Computed values

According to DFT (r2SCAN), PdSc₂Si₂ (space group C2/m) (remark: metallic, and in good metals electrons carry most of the heat) has a B/G of 1.81, a speed of sound (longitudinal) of 6.62 km/s, a shear-wave speed c_s of 3.73 km/s, a Debye velocity of 4.15 km/s, a Debye temperature T_D of 478 K and a minimal lattice thermal conductivity (k_min) of 1.2 W/(m K).